Simulation summary

DFT (r2SCAN) run on Ca2RuF8 [C2/m] finished: bulk modulus = 73 GPa